Calculated properties

DFT-HSE06 predicts that tetragonal FeCu₂Ga₄ in I4/mmm, #139 (-1% (100) biaxial strain) has a min. optical phonon freq. at Γ (imag. as negative) of 75.71 cm^-1.
HSEsol predicts that rhombohedral Sr₂Au₃Ge in R-3m, #166 has a min. optical phonon freq. at Γ (imag. as negative) of 39.58 cm^-1.
DFT-PBEsol gives GaAlBiSb in Cc (+3% shear strain between [001] and [010]) a min. optical phonon freq. at Γ (imag. as negative) of 40.89 cm^-1.
DFT-HSE06 gives cubic CaSiO3 perovskite in Pm-3m (+1% uniaxial strain along [001]) a min. optical phonon freq. at Γ (imag. as negative) of 221.8 cm^-1.
DFT-r2SCAN gives CsScGeBr6 in P312 (+3% shear strain between [11-20] and [0001]) a min. optical phonon freq. at Γ (imag. as negative) of 21.12 cm^-1, a mean electronic dielectric constant ε∞ of 3.357 and a static refractive index n(0) averaged over directions of 1.832.
PET-OMat-S (machine-learned potential) gives cubic Cu₃Ti in Fm-3m, #225 a min. optical phonon freq. at Γ (imag. as negative) of 149.7 cm^-1.
DFT-r2SCAN gives tetragonal AgHg₂AlTe₄ in I-42m, #121 (under 1.5 GPa pressure) a min. optical phonon freq. at Γ (imag. as negative) of 19.01 cm^-1.
DFT-PBEsol gives cubic K₂LiSb in F-43m, #216 a min. optical phonon freq. at Γ (imag. as negative) of 92.65 cm^-1 and an extraordinary minus ordinary refractive index of 0.000.